DFT results

| Crystal | Symmetry | observed | Method | Result |
|---|---|---|---|---|
| PtZn2O4 | P4_122 | - | hybrid DFT (HSE06) | theoretical least direct gap 3.53 eV |
| Si2(CN2)N2 | Aea2 | - | DFT (r2SCAN) | theoretical least direct gap 4.96 eV |
| WMg3N4 | I-43m | - | hybrid DFT (HSE06) | theoretical least direct gap 2.46 eV; theoretical band gap with spin-orbit coupling 2.41 eV; density 6.45 g/cm³; energy above competing phases 82 meV/atom |
| AlLi2HO2 | P-3m1 | - | hybrid DFT (HSE06) | theoretical least direct gap 6.64 eV |
| SbAsO3 | P2_1/c | - | hybrid DFT (HSE06) | theoretical least direct gap 4.65 eV |
| Na13Nb4O17 | P-1 | - | hybrid DFT (HSE06) | theoretical least direct gap 2.90 eV |
| CdNa2SiS4 | I-42m | - | hybrid DFT (HSE06) | theoretical least direct gap 3.54 eV; theoretical band gap with spin-orbit coupling 2.95 eV; density 2.69 g/cm³; energy above competing phases 51 meV/atom |
| BiAlO3 | Pnma | BiAlO3 (perovskite, R3c): density 8.201 g/cm³ (from unit-cell volume) | hybrid DFT (HSE06) | theoretical least direct gap 3.71 eV; density 8.77 g/cm³; energy above competing phases 96 meV/atom |
| orthorhombic K3SbS4 | - | - | hybrid DFT (HSE06) | theoretical least direct gap 3.40 eV; theoretical band gap with spin-orbit coupling 3.39 eV |
| Be4CdTe5 | Pmn2_1 | - | r2SCAN+rVV10 | theoretical least direct gap 1.38 eV |
| Mg2ZnO3 | Immm | - | HSEsol | theoretical least direct gap 5.54 eV; density 4.86 g/cm³; energy above competing phases 30 meV/atom |
| InZnMgLiO4 | I-4m2 | - | hybrid DFT (HSE06) | theoretical least direct gap 4.40 eV |
| In10MgSe10S6 | R3m | - | hybrid DFT (HSE06) | theoretical least direct gap 0.97 eV |
| YMnTiO4F | Pnma | - | hybrid DFT (HSE06) | theoretical least direct gap 3.97 eV; density 4.23 g/cm³; energy above competing phases 63 meV/atom |
| orthorhombic AlYO3 | - | - | hybrid DFT (HSE06) | theoretical least direct gap 7.35 eV; theoretical band gap with spin-orbit coupling 7.33 eV |
| W2Cu3K3S7 | P2_1 | - | hybrid DFT (HSE06) | theoretical least direct gap 0.41 eV; theoretical band gap with spin-orbit coupling 0.35 eV |